Calculated properties

r2SCAN on r2SCAN+rVV10 geometries run on amino-functionalized (001) facet of monoclinic-phase HfO2, carrying 3.8 NH2 bridges and 3.8 OH bridges per nm², surface N atom (bonded to 2 H, and to W of the adsorbate; 3.4 Å above the adsorbate-free surface's top heavy atom) beside reacted WF6 (split into F5H2NW (with NH2 from the slab, on Hf and O) and F (on Hf)), coverage 0.95 per nm² (remark: the surface is metastable, as it has a lower form; other products may be lower) finished: ground-state Bader charge of N = -1.19 e
r2SCAN on r2SCAN+rVV10 geometries run on a-Al2O3 (7.2 OH/nm²), N atom (in C12H31MoN4; bonded to H, 2 C and Mo; donating an H bond to O) of reacted Mo(NtBu)2(NMe2)2 (turned into C12H31MoN4 (with H from the slab, on O)), coverage 0.45 per nm² (remark: one small patch, and a learned potential made the glass; the surface is metastable, as it has a lower form; other products may be lower) finished: ground-state Bader charge of N = -1.21 e, Bader charge on N in the core-hole state, including the charge of the hole = -1.22 e, adsorbate's uptake of Bader electrons in response to core ionisation (overstates the charge transfer) = 0.11
DFT-r2SCAN run on gallium monophosphide (GaP) in F-43m, lattice Ga atom given an initial recoil energy, bonded to 4 P, 144-atom cell at 0 K, kicked along [-1 1 0.2], 43° from pointing at a bonded neighbour, on a line that passes 0.5 Å from the Ga atom 3.8 Å ahead, one trajectory after a recoil of 13.1 eV (remark: not checked against measurements) finished: trajectory's peak potential energy above that of the defect-free crystal = 10.26 eV
HSE06 on r2SCAN geometries run on amorphous In-Ga-Zn oxide (In:Ga:Zn = 2:3:1), In atom (neighbours O at 2.06, 2.13, 2.14, 2.19, 2.26 and 2.53 Å; nearest metal Ga at 3.07 Å; 4.97 Å from the defect) at an O vacancy with one H 4.0 Å away (charge 0; as H on metal; the missing O was bonded to 2 In and 2 Ga; the metals nearest to the vacant site are In at 1.7 Å, Zn at 1.8 Å, Ga at 2.2 Å, Ga at 3.2 Å and Ga at 3.6 Å) (remark: not checked against measurements; a learned potential made the glass; it may ionize in a larger cell; this method's Ga and In couplings were 30 to 70% too small in two measured radicals; the isotropic part lacks core polarization; this form is never the stable one in HSE06) finished: isotropic hyperfine interaction with the indium-115 nucleus = 94.0 MHz, principal hyperfine parameter Aii of ¹¹⁵In (smallest in magnitude) = 92.0 MHz, A_mid(¹¹⁵In) (hyperfine principal value of intermediate magnitude) = 92.0 MHz, ¹¹⁵In hyperfine coupling tensor principal component (largest in magnitude) = 97.0 MHz
r2SCAN+rVV10 run on N adatom on bare NiAl(110) (remark: this method missed its lab check on barriers) finished: lowest-barrier direction's hop activation energy = 1.502 eV
HSE06 on r2SCAN geometries run on amorphous In-Ga-Zn-O (In:Ga:Zn = 3:2:1), O atom (bonded to 1 In and 2 Ga at 1.84 to 2.15 Å), defect-free, quenched sample 8 (remark: such values missed their lab check; a learned potential made the glass) finished: ¹⁷O quadrupolar coupling constant C_Q = 5.72 MHz
CCSD(T)//ωB97X-D3(BJ) run on gas-phase ion-pair formation e⁻ + Hf(NH2)3(NMe2) → Hf(NH2)2(NMe2)⁺ + NH2⁻ + e⁻ (remark: not checked against measurements) finished: 0 K thermochemical threshold energy = 9.45 eV
PBEsol on r2SCAN+rVV10 geometries run on freestanding (110)-oriented rutile TiO2 (P42/mnm) film 6 cation layers thick, 2×1 cell, bare, doped with 1 Al for Ti and 1 interstitial H per 38 Å² cell, dopants in the outermost cation layer (remark: the same calculation in r2SCAN+rVV10 missed its lab check) finished: segregation energy relative to the film center (negative = favorable) = -0.103 eV per Al